First-principles data

Formula; Space group; System; Theory; Surface energy [J/m²]
ZrCoSi(100) slab; No. 129; 16.7-Å-thick slab; MACE-MPA-0 (machine-learned potential); 2.4